Simulation summary

Within r²SCAN+U, a (110)-oriented Mo2ZnO4 surface (Fd-3m, #227) is found to have a surface energy per unit area of 1.51 J/m^2.
CsFeO2 (P42/mnm) was studied in r²SCAN+U, where its density ρ equals 4.10 g/cm^3 and its energy above the convex hull of competing phases equals 103 meV/atom.
Within DFT (r2SCAN), the (110) surface of Cs2CdGe4 (F-43m) is found to have a surface energy per unit area of 0.31 J/m^2.
Within DFT (r2SCAN), GaCaSb2 (Pmc2_1, #26) is found to have a density ρ of 4.94 g/cm^3, an energy above the convex hull of competing phases of 95 meV/atom, a cohesive energy Ec of 3.08 eV atom⁻¹ and a DOS at the Fermi level of 0.27 per eV per atom.
A (101) slab of zinc tin antimonide (ZnSnSb2) (Pmma, #51) was studied in r²SCAN+rVV10, where its surface energy per unit area equals 0.64 J/m^2.
vanadium triiodide (VI3) (P4_2/m, #84) was studied in r²SCAN+U+rVV10, where its E(lowest non-altermagnetic order) − E(lowest altermagnetic order) equals -1.7 meV per magnetic atom.
Within DFT (r2SCAN), Ta3N (P6_322, #182) is found to have a V/N of 14.7 Å^3/atom.
Within DFT-PBEsol, CrPt (P4/mmm) is found to have a maximum local magnetic moment of 2.20 μB, a Js of 0.00 T, a modulus of the electron spin polarization P(EF) of 0.00 % and an energy of the lowest non-ferromagnetic order relative to the ferromagnetic state of -221 meV per magnetic atom. When CrPt (CuAuI type, P4/mmm) is measured, the ordered moment is 2.24 μB (for Cr, 300 K, atomically ordered).
Pt3P4 (Pca2_1, #29) was studied in r²SCAN+rVV10, where its magnetization M equals 0.00 μ_B/atom.
Within DFT (r2SCAN), a (011)-oriented ZnCdSb2 surface (P2_1/m, #11) (remark: perhaps lowered by a distortion) is found to have a surface energy per unit area of 0.31 J/m^2.
Ta3Te5 (P2_1/m, #11) (spin-restricted) was studied in r²SCAN+rVV10, where its calculated bandgap equals 0.00 eV.
Within DFT (r2SCAN), AuPdV (C2/c, #15) is found to have a maximum local magnetic moment of 1.94 μB, a Js of 0.00 T, a modulus of the electron spin polarization P(EF) of 0.00 % and an energy of the lowest non-ferromagnetic order relative to the ferromagnetic state of -188 meV per magnetic atom.
Within r²SCANh, AuCd2CuS4 (Cmmm, #65) is found to have a V/N of 19.3 Å^3/atom.
Within r²SCAN+U, Os2NiO6 (R3, #146) is found to have a maximum local magnetic moment of 1.62 μB and a Js of 0.23 T.
NiAlO2 (C2/m) was studied in hybrid DFT (HSE06), where its HSE06 Young's modulus equals 229 GPa, its HSE06 shear modulus G equals 89 GPa and its bulk modulus equals 177 GPa.
GaInPb2Te5 (Pbca, #61) was studied in r²SCAN+rVV10, where its enthalpy of formation equals -0.37 eV atom⁻¹.